First-principles data

orthorhombic PdNiBaO4(110) (space group Imma, #74), terminated by half a plane of Ba over 2 O by r²SCAN+U → displacement of surface barium atoms away from the middle of the slab -0.03 Å
orthorhombic AlBeNa3Si2O8(001) (space group P2_12_12, #18), terminated by BeO2 over 2 Na by r²SCAN → displacement of surface beryllium atoms away from the middle of the slab -0.67 Å, displacement of surface oxygen atoms away from the middle of the slab 0.12 Å
cubic FeVSb(100) (space group F-43m, #216), terminated by half a plane of Fe over VSb by r²SCAN → displacement of surface iron atoms away from the middle of the slab -0.17 Å
cubic SnTi3(111) (space group Pm-3m, #221), terminated by SnTi3 over SnTi3 by r²SCAN → displacement of surface tin atoms away from the middle of the slab 0.16 Å, displacement of surface titanium atoms away from the middle of the slab -0.12 Å
hexagonal GaZnGd(10-10) (space group P6_3/mmc, #194), terminated by ZnGa over 2 Gd by r²SCAN → displacement of surface zinc atoms away from the middle of the slab 0.07 Å, displacement of surface gallium atoms away from the middle of the slab -0.01 Å
monoclinic ZrCu2Te2Se(100) (space group C2/m, #12), terminated by Cu over TeSe by r²SCAN → displacement of surface copper atoms away from the middle of the slab -0.33 Å
PbFCl-type ZrOS(001), terminated by S over Zr by r²SCAN → displacement of surface sulfur atoms away from the middle of the slab 0.11 Å
tetragonal Cu9BaGe4(001) (space group I4/mcm, #140), terminated by half a plane of Ba over 2 Cu by r²SCAN → displacement of surface barium atoms away from the middle of the slab -0.03 Å
monoclinic PbAg2O2(20-1) (space group C2/c, #15), terminated by half a plane of PbO2 over 2 Ag by r²SCAN → displacement of surface lead atoms away from the middle of the slab -0.26 Å
NaCN phase III(111), terminated by N over Na by r²SCAN → displacement of surface nitrogen atoms away from the middle of the slab -0.29 Å
monoclinic FeCaO3(10-1), terminated by 2 O over O by r²SCAN → displacement of surface oxygen atoms away from the middle of the slab -0.18 Å
orthorhombic SnHgCu2Se4(110) (space group Pmn2_1, #31), terminated by Se over Hg by r²SCAN+rVV10 → displacement of surface selenium atoms away from the middle of the slab -0.06 Å
Hg4TeS3 (space group Pmn21), (010) surface, ending in Hg over Te by r²SCAN+rVV10 → displacement of surface mercury atoms away from the middle of the slab -0.75 Å
orthorhombic In4Rh2Y5(100) (space group Pbam, #55), terminated by Y over In by r²SCAN → displacement of surface yttrium atoms away from the middle of the slab -0.36 Å
C9H7NaO7 (space group P-1), (111) surface, ending in H over H (out of HO), NaC2, O (out of HO) and O by r²SCAN+rVV10 → displacement of surface hydrogen atoms away from the middle of the slab -0.03 Å
monoclinic Ca5Si4(001) (space group C2/m, #12), terminated by half a plane of Ca over CaSi by r²SCAN → displacement of surface calcium atoms away from the middle of the slab 0.32 Å
monoclinic GaPdZnO4(001) (space group C2/m, #12), terminated by half a plane of Ga over Zn by r²SCAN → displacement of surface gallium atoms away from the middle of the slab 0.27 Å
trigonal Mg2CaAs2(0001) (space group P-3m1, #164), terminated by Mg over As by r²SCAN → displacement of surface magnesium atoms away from the middle of the slab -0.16 Å
orthorhombic Mg6Ge2Si(013) (space group Immm, #71), terminated by 3 Mg over Ge2Si by r²SCAN → displacement of surface magnesium atoms away from the middle of the slab -0.18 Å
melilite CoSr2Si2O7(101), terminated by O (out of 3 O) over Sr, 2 O (out of 3 O) and Si by r²SCAN+U → displacement of surface oxygen atoms away from the middle of the slab -0.10 Å
rhombohedral BiSc2Se(10-11) (space group R-3m, #166), terminated by half a plane of Se over Sc by r²SCAN → displacement of surface selenium atoms away from the middle of the slab -0.12 Å
A-site-ordered perovskite Fe4Cu3GdO12(100), terminated by half a plane of O over half a plane of Fe, half a plane of O and 2 O by r²SCAN+U → displacement of surface oxygen atoms away from the middle of the slab -0.10 Å
Cs2TaCl6 (space group Fm-3m), (331) surface, ending in 2 Cl over CsCl by r²SCAN+rVV10 → displacement of surface chlorine atoms away from the middle of the slab 0.05 Å
SnGe3O8 (space group Immm), (010) surface, ending in 2 O over SnGe3O4 by r²SCAN → displacement of surface oxygen atoms away from the middle of the slab 0.04 Å